First-principles data

At the optB88-vdW//rev-vdW-DF2 level, N2O* → N2* + O* on Ru(0001) at a p-cymene precoverage of 0.6 nm⁻² (1.59 nm² cell, cymene: p-cymene) (remark: the same calculation in rev-vdW-DF2 missed its lab check on clean surfaces' barriers) shows an energy barrier for the surface reaction from the adsorbed initial state of 0.09 eV and an activation energy of the reverse reaction from the separately adsorbed products of 3.04 eV.
According to optB88-vdW//rev-vdW-DF2, the decomposition of adsorbed Ir(Me-amd)(CO)2 into Ir(CH3NC(CH3)NCH2)(CO)2* plus H* on iridium ((111) facet) preloaded with 7.4 Si per square nanometre (1.61 nm² cell, Me-amd: N,N'-dimethylacetamidinate) (remark: the same calculation in rev-vdW-DF2 missed its lab check on clean surfaces' barriers; the surface itself rearranges) has an energy barrier for the surface reaction from the adsorbed initial state of 1.17 eV and a transition-state energy referenced to the vapour-phase reactant of -1.94 eV.
According to rev-vdW-DF2, detachment of the CCHCHCHCH ring from Rh(cyclo[CCHCHCHCH])* on Rh(100), with both the ring and Rh remaining adsorbed (remark: this method missed its lab check; an adsorbate's ring lies on the surface, and has nearly left its metal; the saddle has no imaginary mode on a rigid slab) has an energy barrier for the surface reaction from the adsorbed initial state of 0.56 eV.